Task: estimate the rev-vdW-DF2 result for a nanosheet of monoclinic WVS₄ in Cm (1-layer).
Answer: work function φ 6.1 eV